First-principles data

According to a learned potential, harmonic, on a structure that the potential relaxed and DFT didn't, Li2CaBeN2 (R-3m, #166) has a lowest optical phonon at Γ (negative if imaginary) by a learned potential of 241 cm⁻¹, a highest phonon at Γ without the LO shift by a learned potential of 1260 cm⁻¹, a lowest phonon among the waves that double the cell (negative if imaginary) by a learned potential of 82 cm⁻¹, a most imaginary phonon (negative, or 0 if there is none) by a learned potential of 0 cm⁻¹, a top of the phonon spectrum by a learned potential of 1337 cm⁻¹ and a mean phonon frequency by a learned potential of 428 cm⁻¹.